Simulation summary

compound, space group, method, mean Bader basin volume (Cs) [Å³], mean Bader basin volume (K) [Å³], mean Bader basin volume (H) [Å³], mean Bader basin volume (F) [Å³]
Cs4F2H3K, Immm, r2SCAN+rVV10, 38.0, 22.3, 17.9, 19.0